DFT results

DFT (r2SCAN) run on LaPdAuSn2 in P4/nmm, +0.75% uniaxial strain along [110] finished: mean transverse strain = -0.258 %
MACE-MPA-0 (machine-learned potential) run on Pb3SrTa2O9 in P-3m1 finished: formation energy = -2.33 eV per atom
DFT (r2SCAN) run on RbLaS2 in R-3m finished: elastic Debye temperature = 259.2 K
hybrid DFT (HSE06) run on BeAg2GeO4 in I-4 finished: theoretical band gap = 2.20 eV
EAM (force field) run on PdFe6 in C2/m finished: shear modulus (Hill average) = 74.89 GPa, Young's modulus (Hill average) = 196.6 GPa, Poisson's ratio (Hill average) = 0.312, longitudinal speed of sound in a polycrystal = 5.611 km/s, transverse speed of sound in a polycrystal = 2.931 km/s, elastic Debye temperature = 426.3 K
MACE-MPA-0 (machine-learned potential) run on BaSrLaTaO6 in Cm, -3% uniaxial strain along [001] finished: energy relative to the unstrained cell = 7.061 meV/atom, uniaxial stress, positive in tension = -4.642 GPa
DFT (r2SCAN) run on Ni6InGaN in I-4m2 finished: volume = 11.3 Å³ per atom
MACE-MPA-0 (machine-learned potential) run on CoZn2Ge in P63/mmc finished: bulk modulus = 139 GPa
DFT-PBEsol run on NbAg2 in Immm finished: bulk modulus = 158 GPa
PET-OMAD-S (machine-learned potential) run on Ga2AlB2P5 in R3m, +1% uniaxial strain along [0001] finished: volume = 16.6 Å³ per atom
r2SCAN+D3(BJ) run on phenanthrene (C14H10), at 2 GPa finished: longest distance from H to its first shell of neighbours = 1.084 Å, change in volume = -11.18 %
DSH run on C5H14ClN3 in P21/c, at 4 GPa finished: theoretical band gap = 7.84 eV
MEAM (force field) run on rock-salt AlN, -1.5% uniaxial strain along [001] finished: energy relative to the unstrained cell = 2.533 meV/atom, uniaxial stress, positive in tension = -6.527 GPa
PET-OMAD-S (machine-learned potential) run on TaRh in Pmma finished: formation energy = -0.47 eV per atom
DFT (r2SCAN) run on InAl3AsSb3 in Pmm2, on the lattice of InAl3PSb3 finished: bulk modulus = 64 GPa
BEEF-vdW run on Fe7Ni2 in P-3m1, +1.2% biaxial strain in the (0001) plane finished: magnetic moment = 2.17 μB per atom
DFT (LDA) run on Ga4TeSeS2, 2D slab, +0.75% uniaxial strain along a shortest lattice vector (remark: doubtful) finished: electron affinity = 4.27 eV
PBEsol+DMFT run on WCo3 in R-3m finished: theoretical band gap = 0.00 eV
LAK run on Ga4BP5 in I-4m2 finished: volume = 19.0 Å³ per atom
DFT-PBEsol run on Cd3MnS3Se in Amm2, +2% biaxial strain in the (001) plane, other dimensions held finished: mean distance to the nearest neighbour = 2.514 Å, shortest distance from S to its first shell of neighbours = 2.442 Å, longest distance from S to its first shell of neighbours = 2.579 Å
MACE-MPA-0+D3(BJ) (machine-learned potential) run on CaLa2ZrO6 in R3 (remark: without LO-TO splitting) finished: highest zone-center phonon = 624 cm⁻¹
hybrid DFT (HSE06) run on In2Al5As4Sb3 in R3m, on the lattice of Ga2Al5As4Sb3 finished: theoretical smallest direct gap = 0.496 eV
SCAN run on TiNbO4 in I-4m2, +6.75% shear strain between [100] and [001] finished: density of states within about 0.2 eV of the Fermi level = 0.350 states/eV per atom, spin polarisation near the Fermi level = 76.74 %, largest spin moment on one atom = 0.520 μB
r2SCAN+D3(BJ) run on As2TeSeBr2 in P1 (remark: doubtful: it includes the strain energy of another functional's geometry) finished: energy relative to the Pm order with 46% unlike pairs = 89.64 meV/atom
SevenNet-l3i5 (machine-learned potential) run on ScAgAlSn in Pmmm finished: lowest optical phonon at the zone centre (negative if imaginary) = 45.49 cm⁻¹
hybrid DFT (HSE06) run on Nb2O5 in C2/m (remark: doubtful: a label or description may not fit the structure that was computed) finished: electron effective mass = 0.73 electron masses; vs experiment: Nb2O5 (α): electron mass = 4 m_e (oxygen-deficient, n-type, Seebeck effect)
WC run on RbMgBiCl6 in P312, at 3 GPa finished: theoretical band gap = 3.90 eV
evGW0@PBEsol run on SnGeO4 in Cmmm, +2.4% biaxial strain in the (100) plane, other dimensions held finished: theoretical smallest direct gap = 2.356 eV
AM05 run on AlB2-type HfB2 in P6/mmm, +2% uniaxial strain along [0001] (remark: without LO-TO splitting) finished: highest zone-center phonon = 854 cm⁻¹
DFT (r2SCAN) run on LaRu2FeO6 in R3 finished: volume = 11.6 Å³ per atom
DFT (r2SCAN) run on Bi2Si3O9 in P63/m finished: lattice constant a = 6.836 Å, lattice constant c = 9.518 Å, density = 5.572 g/cm³, mean distance to the nearest neighbour = 1.696 Å, shortest distance from O to its first shell of neighbours = 1.614 Å, longest distance from O to its first shell of neighbours = 1.648 Å
DFT (r2SCAN) run on PdPtNi4B2 in Amm2 finished: longest distance from Ni to its first shell of neighbours = 2.041 Å